First-principles data

| Formula | Symmetry | Method | Result |
|---|---|---|---|
| Cs2AgScF6 | Fm-3m | DFT (r2SCAN) | optical permittivity ε_opt 2.51; frequency of the lowest-lying optical mode 70 cm^-1; maximum vibrational wavenumber 526 cm^-1 |
| Zn2SiO4 | I-42d | DFT (r2SCAN) | optical permittivity ε_opt 3.22; lowest zone-center optical phonon frequency 104 cm^-1; highest optical phonon frequency for q → 0 including the nonanalytic term 991 cm^-1 |
| Cs₂GaReO₆ | P-1, triclinic | DFT (r2SCAN) | optical permittivity ε_opt 2.65; lowest zone-center optical phonon frequency 10 cm^-1; highest optical phonon frequency for q → 0 including the nonanalytic term 1006 cm^-1 |
| K2MoO4 | Pnma | DFT (r2SCAN) | optical permittivity ε_opt 2.55; frequency of the lowest-lying optical mode -54 cm^-1; highest optical phonon frequency for q → 0 including the nonanalytic term 931 cm^-1 |
| Sn₂GeBr₆ | C2/m, monoclinic | DFT (r2SCAN) | optical permittivity ε_opt 6.09 |
| Li₃(N₃)Cl₂ | C2/m, monoclinic | DFT (r2SCAN) | optical permittivity ε_opt 2.75; frequency of the lowest-lying optical mode -9 cm^-1; highest optical phonon frequency for q → 0 including the nonanalytic term 2262 cm^-1; dielectric factor 1/ε∞ − 1/ε0 in the Fröhlich coupling 0.279 |
| NaBeF₃ | R3, rhombohedral | DFT (r2SCAN) | optical permittivity ε_opt 1.75 |
| La₃SbO₇ | Cmcm, orthorhombic | DFT (r2SCAN) | optical permittivity ε_opt 4.18; lowest zone-center optical phonon frequency 43 cm^-1; highest optical phonon frequency for q → 0 including the nonanalytic term 725 cm^-1; mean wavenumber of the polar vibrational modes 64 cm^-1 |